Simulation summary

crystal; case; method; remark; change from spin-orbit coupling in the optical effective mass (undoped host with as many electrons in rigid bands) [%]
2H-WSe2 (P63/mmc) with Cl on 2.08% of the Se sites (6.7×10²⁰ cm⁻³); bulk layered crystal, periodic array of neutral dopants, at the undoped r2SCAN+rVV10 lattice; r²SCAN on r²SCAN+rVV10 geometries; the same calculation in HSE06 missed its lab check; 4